First-principles data

Crystal & Symmetry & Case & measured & Method & Result \\
\hline
tetragonal TiW2Al5 intermetallic & P4/mmm & +1% uniaxial strain along [110] & - & BEEF-vdW & density of states within about 0.2 eV of the Fermi energy 0.648 states/eV per atom; strain energy per atom 1.137 meV atom⁻¹; uniaxial stress (tension positive) 2.337 GPa \\
Cs3KRb2O6 & Imm2 & - & - & r2SCAN & conduction-band effective mass 0.62 mₑ \\
cubic K4Ta3NbO12 (potassium tantalum niobium oxide) & Im-3m & -1% biaxial strain in the (111) plane & - & MACE-MPA-0 (machine-learned potential) & strain energy per atom 2.645 meV atom⁻¹; mean in-plane normal stress in the tension-positive convention -3.248 GPa \\
rhombohedral BaScIn2O6 (barium scandium indium oxide) & R-3 & - & - & OFR2 & calculated bandgap 0.00 eV \\
orthorhombic SrCu2O3 (strontium copper oxide) & Pmmn & +1.6% biaxial strain in the (010) plane & - & r2SCAN & density of states within about 0.4 eV of the Fermi energy 0.295 states/eV per atom \\
Zr2Ti2Ru3N7 & R3m & - & - & PET-MAD-S 1.6 (machine-learned potential) & average volume per atom 10.3 Å3/atom \\
orthorhombic Ga6AsSb5 & C222 & - & - & r2SCAN & conduction-band effective mass 0.02 mₑ \\
monoclinic TaIr5 intermetallic & C2/m & - & - & PET-OMat-S (machine-learned potential) & average volume per atom 15.0 Å3/atom \\
tetragonal La5Ag4Cd intermetallic & P4/mmm & - & - & vdW-DF-cx & density of states within about 0.2 eV of the Fermi energy 1.152 states/eV per atom \\
monoclinic YInCl6 (yttrium indium chloride) & C2/m & - & - & r²SCAN+D3(BJ) & onset energy of strong light absorption (abs. coeff. 10/μm) 4.706 eV; R at 589 nm 9.012 %; optical constant n at 589 nm 1.858; imaginary part of the refractive index at 589 nm 0.000; optical constant n at 193 nm 2.298; imaginary part of the refractive index at 193 nm 0.714 \\
hexagonal La3Pt2AuIn3 intermetallic & P-62m & - & - & SevenNet-l3i5 (machine-learned potential) & average volume per atom 24.8 Å3/atom \\
SrZn2Au2Al2 & R-3m & - & - & rev-vdW-DF2 & ΔE_f -0.40 eV/atom \\
Ar & Fm-3m & at 4 GPa & Ar (solid, Fm-3m) at ambient pressure: band gap = 14.16 eV (4.2 K, exciton absorption series limit) & evGW0@r²SCAN & calculated bandgap 14.02 eV \\
trigonal GeBi2Sb2Te7 & P-3m1 & - & - & LDA (VWN) & conduction-band effective mass 0.11 mₑ \\
monoclinic TiSnPtTe6 (titanium tin platinum telluride) & Cm & -2.4% biaxial strain in the (010) plane & - & rev-vdW-DF2 & average volume per atom 27.5 Å3/atom \\
Zr6CBi & R-3 & - & - & PBEsol & density of states within about 0.2 eV of the Fermi energy 0.732 states/eV per atom; G_Hill 52.12 GPa; Young's modulus (Voigt–Reuss–Hill average) 134.8 GPa; elastic stiffness constant C11 177.5 GPa; elastic stiffness constant C12 64.11 GPa; elastic stiffness constant C13 77.30 GPa \\